At the r2SCAN level, InZn5Y6 (space group Immm, #71) shows a CIELAB lightness L* of 77, a CIE a* of 0.00, a CIELAB b* of 0.00 and a C*ab of 0.00.
According to r2SCAN, Cu4IrZr (space group F-43m, #216) has a Zr 4d electron count per atom (filled states) of 3.3, a barycentre of the filled part of the Zr 4d band referenced to the Fermi energy of -2.57 eV, an Ir 5d electron count per atom (filled states) of 8.2, a barycentre of the filled part of the Ir 5d band referenced to the Fermi energy of -2.31 eV, a Cu 3d electron count per atom (filled states) of 9.7 and a barycentre of the filled part of the Cu 3d band referenced to the Fermi energy of -3.18 eV.
According to r2SCAN, AgMg2Ca3 (space group Cmmm, #65) has an Ag 4d electron count per atom (filled states) of 9.9 and a barycentre of the filled part of the Ag 4d band referenced to the Fermi energy of -4.77 eV.
At the r2SCAN level, NH4FrF2 (space group Pnma, #62) shows an avg. Bader charge (Fr) of 0.93 e, an avg. Bader charge (N) of -1.30 e, an avg. Bader charge (H) of 0.52 e and an avg. Bader charge (F) of -0.86 e.
According to r2SCAN, PdCuO3 (space group P-1, #2) has a shortest Cu–O bond length of 1.90 Å and a shortest Pd–O bond length of 1.99 Å.
At the r2SCAN level, Cd2SrCs2O4 (space group C2/m, #12) shows an electron effective mass along a direction 22° from the reciprocal axis c* of 0.26 m_0, an effective mass of electrons at an angle of 3° to [10−1] of 0.56 m_0 and an electron m* (∥ b) of 0.59 m_0.
At the r2SCAN level, Al3Ir2NiZr2Sc (space group Amm2, #38) shows an Ir 5d electron count per atom (filled states) of 8.0, a barycentre of the filled part of the Ir 5d band referenced to the Fermi energy of -3.10 eV, an Al 3p electron count per atom (filled states) of 2.4 and a barycentre of the filled part of the Al 3p band referenced to the Fermi energy of -3.08 eV.
According to r2SCAN, LaMnCo2 (space group R-3m) has a Co 3d electron count per atom (filled states) of 7.8 and a barycentre of the filled part of the Co 3d band referenced to the Fermi energy of -2.31 eV.
According to r2SCAN, Y5ScCu6 (space group Immm) has an ωp of 4.37 eV, an rms band velocity at the Fermi level of 5.14 ×10⁵ m/s, a resistivity–mean free path product (ρλ) of 13.7 ×10⁻¹⁶ Ω m², an ωp,min of 4.32 eV, a ħω_p (max) of 4.44 eV and a product of resistivity and electron mean free path along the most favourable axis of 13.5 ×10⁻¹⁶ Ω m².
At the r2SCAN level, AgBiSCl2 (space group Cmcm) shows a splitting of the top two valence bands of 0.39 eV.
At the r²SCAN+rVV10 level, Bi3InPt4Ba2 (space group P-4m2, #115) shows an In 5p electron count per atom (filled states) of 2.2, a Bi 6s electron count per atom (filled states) of 1.8, a barycentre of the filled part of the Bi 6s band referenced to the Fermi energy of -11.34 eV, a Bi 6p electron count per atom (filled states) of 3.5 and a barycentre of the filled part of the Bi 6p band referenced to the Fermi energy of -3.52 eV.
At the r2SCAN level, Pt3Mn (space group I4/mmm, #139) shows a real part of the relative permittivity at 633 nm of -4.1 and an ε2 at 633 nm of 30.